PBEsol ΔSCF on r²SCAN+rVV10 geometries predicts that a surface Sn atom (bonded to 5 O, and to O of the adsorbate; 2.0 Å below the adsorbate-free surface's top heavy atom) beside the adsorbed product of the step OH* + CF3COOH → O2CCF3* + H2O on hydroxylated rutile SnO2(110) (OH_t 4.7 nm⁻², OH_br 4.7 nm⁻²) (coverage 0.78 per nm²) (remark: its lab check passed, but had no case like this; its calibration, in a metal, may not carry over; the product may have lower forms) has a Sn 3d5/2 binding energy (referenced to the vacuum level of the adsorbate-free surface, calibrated to one measured line) of 492.05 eV.